HSE06 gives PuFeCaO₆ (P3̄1c) a theoretical E_gap of 2.70 eV.
GW (G0W0 from r2SCAN) predicts that Ti₂Y₂O₇ (C2/m) has a theoretical E_gap of 6.38 eV.
HSE06 gives V₂NaO₆H (C2/c) a theoretical E_gap of 4.60 eV.
HSE06 gives PtPb₂F₈ (C2/m) a theoretical E_gap of 3.37 eV.
HSE06 predicts that Sn₂Ti₃Mn₃O₁₆ (Cm) has a theoretical E_gap of 3.37 eV.
HSE06 predicts that Tl₃KCs₂Br₆ (C2/m) has a theoretical E_gap of 4.15 eV.
HSE06 predicts that Sr₂OIBr (C2/m) has a theoretical E_gap of 4.81 eV.
HSE06 predicts that C₁₅H₁₄BrNO₂ (P1̄) has a theoretical E_gap of 4.10 eV.